| Compound | System | Theory | Remark | Result |
|---|---|---|---|---|
| product complex of the gas-phase abstraction Cu(iPr-amd) + O → Cu(CH3CH(CH2)NC(CH3)NCH(CH3)CH3) + OH | triplet; iPr-amd: N,N'-diisopropylacetamidinate | ωB97X-D3(BJ) | - | ΔS(298 K, 1 bar) relative to separated reactants -98.7 J/(mol K); additional inter-reactant Cu–O bond distance 1.78 Å; Cu-O Mayer bond order (extra bond between the reactants) 1.06; Hirshfeld charge of the first reactant fragment 0.50 e; sum of atomic spin populations over the first reactant 1.85 |
| gas-phase complex formed between Ga(CH₃)₃ and HN(CH₃)₂ before protolysis releases CH₄ and leaves Ga(N(CH₃)₂)(CH₃)₂ | singlet spin state | ωB97X-D3(BJ) | - | ΔS(298 K, 1 bar) relative to separated reactants -163.3 J/(mol K); Hirshfeld charge of the first reactant fragment -0.29 e |
| an intermediate of the gas-phase ligand exchange NbH3Cp2 + AlCl3 → NbH3CpCl + AlCpCl2 | singlet, with both the old and the new bonds | ωB97X-D3(BJ) | - | ΔS(298 K, 1 bar) relative to separated reactants -167.2 J/(mol K); additional inter-reactant Nb–Cl bond distance 2.71 Å; Nb-Cl Mayer bond order (extra bond between the reactants) 0.41; Hirshfeld charge of the first reactant fragment 0.07 e |
| prereaction complex for gas-phase formation of CoH(SiHCl₂)Cl₂ from CoCl₂ and SiH₂Cl₂ by oxidative addition (OA) | S = 3/2 | ωB97X-D3(BJ) | - | ΔS(298 K, 1 bar) relative to separated reactants -132.7 J/(mol K); additional inter-reactant Co–Cl bond distance 2.45 Å; Co-Cl Mayer bond order (extra bond between the reactants) 0.38; Hirshfeld charge of the first reactant fragment -0.16 e; sum of atomic spin populations over the first reactant 2.94 |
| post-reaction complex of the gas-phase ligand exchange ScBr₃ + Al(N(CH₃)₂)3 → Sc(N(CH₃)₂)Br₂ + Al(N(CH₃)₂)2Br | singlet spin state | ωB97X-D3(BJ) | - | ΔS(298 K, 1 bar) relative to separated reactants -197.3 J/(mol K); additional inter-reactant Sc–N bond distance 2.13 Å; Sc-N Mayer bond order (extra bond between the reactants) 0.61; Hirshfeld charge of the first reactant fragment -0.23 e |
| Rh(Me-amd)(CO)₂·HF reactant complex preceding gas-phase oxidative addition to give RhH(Me-amd)F(CO)₂ | singlet; Me-amd: N,N'-dimethylacetamidinate | ωB97X-D3(BJ) | - | ΔS(298 K, 1 bar) relative to separated reactants -125.7 J/(mol K); Hirshfeld charge of the first reactant fragment 0.16 e |
| the product complex of the gas-phase ligand exchange Sn(C2H5)Cl3 + Zn(C2H5)2 → Sn(C2H5)2Cl2 + Zn(C2H5)Cl | singlet | ωB97X-D3(BJ) | - | ΔS(298 K, 1 bar) relative to separated reactants -181.7 J/(mol K); additional inter-reactant Cl–Zn bond distance 2.48 Å; Cl-Zn Mayer bond order (extra bond between the reactants) 0.36; Hirshfeld charge of the first reactant fragment -0.20 e |
| gas-phase complex formed between HfF₄ and CH₃C(O)OH before protolysis releases HF and leaves Hf(CH₃C(O)O)F₃ | singlet spin state | ωB97X-D3(BJ) | - | ΔS(298 K, 1 bar) relative to separated reactants -155.6 J/(mol K); Hirshfeld charge of the first reactant fragment -0.20 e |
| complex of Ga(CH₃)₃ with atomic bromine that precedes the gas-phase abstraction yielding Ga(CH₂)(CH₃)₂ and HBr | doublet state | ωB97X-D3(BJ) | - | ΔS(298 K, 1 bar) relative to separated reactants -97.5 J/(mol K); additional inter-reactant Ga–Br bond distance 2.33 Å; Ga-Br Mayer bond order (extra bond between the reactants) 0.96; Hirshfeld charge of the first reactant fragment 0.28 e; sum of atomic spin populations over the first reactant 0.96 |
| reactant complex of the gas-phase protolysis Zr(N(CH₃)₂)4 + CH₃OH → Zr(N(CH₃)₂)3(CH₃O) + HN(CH₃)₂ | singlet spin state | ωB97X-D3(BJ) | - | ΔS(298 K, 1 bar) relative to separated reactants -163.0 J/(mol K); Hirshfeld charge of the first reactant fragment -0.20 e |
| post-reactive complex in the gas-phase reaction of AlCl₂F with HF to give AlClF₂ and HCl | singlet spin state | ωB97X-D3(BJ) | - | ΔS(298 K, 1 bar) relative to separated reactants -112.2 J/(mol K); Hirshfeld charge of the first reactant fragment 0.13 e |
| reactant adduct in the vapor-phase protolysis step Ti(CH₃O)₂Cl₂ + CH₃OH → Ti(CH₃O)₃Cl + HCl | singlet spin state | ωB97X-D3(BJ) | - | ΔS(298 K, 1 bar) relative to separated reactants -170.8 J/(mol K); Hirshfeld charge of the first reactant fragment -0.20 e |
| reactant complex of the gas-phase ligand exchange Mo(N(CH3)2)4 + AlCl3 → Mo(N(CH3)2)3Cl + Al(N(CH3)2)Cl2 | singlet spin state | ωB97X-D3(BJ) (ωB97X-V for some structures) | spin-contaminated | ΔS(298 K, 1 bar) relative to separated reactants -184.5 J/(mol K) |
| the product complex of the gas-phase ligand exchange WHCl4 + AlH3 → WH2Cl3 + AlH2Cl | doublet | ωB97X-D3(BJ) (ωB97X-V for some structures) | - | ΔS(298 K, 1 bar) relative to separated reactants -147.5 J/(mol K) |
| reactant adduct in the vapor-phase protolysis step Sn(CH₃O)₂Cl₂ + CH₃OH → Sn(CH₃O)₃Cl + HCl | singlet spin state | ωB97X-D3(BJ) | - | ΔS(298 K, 1 bar) relative to separated reactants -160.7 J/(mol K); Hirshfeld charge of the first reactant fragment -0.22 e |
| the product complex of the gas-phase ligand exchange Pt(acac)2 + BCl3 → Pt(acac)Cl + BCl2OC(CH3)(CHC(CH3)(O)) | singlet; acac: acetylacetonate | ωB97X-D3(BJ) | - | ΔS(298 K, 1 bar) relative to separated reactants -162.5 J/(mol K); additional inter-reactant Pt–Cl bond distance 2.31 Å; Pt-Cl Mayer bond order (extra bond between the reactants) 0.57; Hirshfeld charge of the first reactant fragment 0.36 e |
| initial complex of InH(CH₃)₂ with AlH₃ on the gas-phase ligand-exchange pathway to InH₂(CH₃) + AlH₂(CH₃) | singlet spin state | ωB97X-D3(BJ) | - | ΔS(298 K, 1 bar) relative to separated reactants -153.4 J/(mol K); additional inter-reactant In–Al bond distance 2.76 Å; In-Al Mayer bond order (extra bond between the reactants) 0.27; additional inter-reactant H–Al bond distance 1.72 Å; H-Al Mayer bond order (extra bond between the reactants) 0.60; Hirshfeld charge of the first reactant fragment 0.13 e |
| reactant adduct in the vapor-phase protolysis step BCl₃ + CH₃SH → BCl₂SCH₃ + HCl | singlet spin state | ωB97X-D3(BJ) | - | ΔS(298 K, 1 bar) relative to separated reactants -154.2 J/(mol K); Hirshfeld charge of the first reactant fragment -0.40 e |
| reactant adduct in the vapor-phase protolysis step Ti(NH₂)₂I₂ + NH₃ → Ti(NH₂)₃I + HI | singlet spin state | ωB97X-D3(BJ) | - | ΔS(298 K, 1 bar) relative to separated reactants -152.4 J/(mol K); Hirshfeld charge of the first reactant fragment -0.23 e |
| reactant complex of the gas-phase protolysis Rh(hfac)(CO)2 + (CH3)3CNH2 → Rh((CH3)3CNH)(CO)2 + Hhfac | singlet; Hhfac: hexafluoroacetylacetone (enol), hfac: hexafluoroacetylacetonate | ωB97X-D3(BJ) | - | ΔS(298 K, 1 bar) relative to separated reactants -177.9 J/(mol K); Hirshfeld charge of the first reactant fragment -0.22 e |
| the product complex of the gas-phase protolysis Hf(N(CH3)2)4 + CH3CH(CH3)OH → Hf(CH3CH(CH3)O)(N(CH3)2)3 + HN(CH3)2 | singlet | ωB97X-D3(BJ) | - | ΔS(298 K, 1 bar) relative to separated reactants -198.0 J/(mol K); Hirshfeld charge of the first reactant fragment 0.12 e |
| the reactant complex of the gas-phase insertion RhCl(PF3)2 + SiCl2 → Rh(SiCl3)(PF3)2 | singlet | ωB97X-D3(BJ) | - | ΔS(298 K, 1 bar) relative to separated reactants -183.7 J/(mol K); additional inter-reactant Rh–Cl bond distance 2.41 Å; Rh-Cl Mayer bond order (extra bond between the reactants) 0.50; Hirshfeld charge of the first reactant fragment 0.11 e |
| the product complex of the gas-phase ligand exchange InCl3 + SiH(CH3)3 → InHCl2 + SiCl(CH3)3 | singlet | ωB97X-D3(BJ) | - | ΔS(298 K, 1 bar) relative to separated reactants -146.7 J/(mol K); Hirshfeld charge of the first reactant fragment -0.16 e |
| the reactant complex of the gas-phase ligand exchange RuH2Cl2 + SiH4 → RuH3Cl + SiH3Cl | triplet | ωB97X-D3(BJ) | - | ΔS(298 K, 1 bar) relative to separated reactants -139.0 J/(mol K); additional inter-reactant Ru–Si bond distance 2.72 Å; Ru-Si Mayer bond order (extra bond between the reactants) 0.28; additional inter-reactant Ru–H bond distance 2.19 Å; Ru-H Mayer bond order (extra bond between the reactants) 0.14; Hirshfeld charge of the first reactant fragment -0.10 e |
| encounter complex for gas-phase formation of Y(N(CH₃)₂)Cl₂ and SiH₃Cl from YCl₃ and SiH₃N(CH₃)₂ by ligand exchange | singlet spin state | ωB97X-D3(BJ) | - | ΔS(298 K, 1 bar) relative to separated reactants -167.2 J/(mol K); Hirshfeld charge of the first reactant fragment -0.32 e |
| prereaction complex for gas-phase formation of RuH(C₆H₆)Br from Ru(C₆H₆) and HBr by oxidative addition (OA) | total spin 1 | ωB97X-D3(BJ) (ωB97X-V for some structures) | - | ΔS(298 K, 1 bar) relative to separated reactants -106.0 J/(mol K) |
| the reactant complex of the gas-phase protolysis Ga(C2H5)3 + CH3C(O)OH → Ga(CH3C(O)O)(C2H5)2 + C2H6 | singlet | ωB97X-D3(BJ) | - | ΔS(298 K, 1 bar) relative to separated reactants -168.0 J/(mol K); Hirshfeld charge of the first reactant fragment -0.19 e |